DFT results

Task: estimate the GW (G0W0 from PBE) result for BaPbZr₂O₆ (Pmm2).
Answer: calculated electronic band gap 4.63 eV

Q: What does LDA give for InGaPAs (P3m1)?
A: The average volume per atom is 23.3 Å3/atom.

Task: estimate the PBE result for TaRuN₂ (P-6).
Answer: D(E) averaged from about 0.4 eV below to about 0.4 eV above EF 0.617 states/eV per atom

Task: estimate the PET-OMat-S (machine-learned potential) result for CoV₂S₂Se₂ (Cm) (+0.5% (001) biaxial strain).
Answer: average volume per atom 15.8 Å3/atom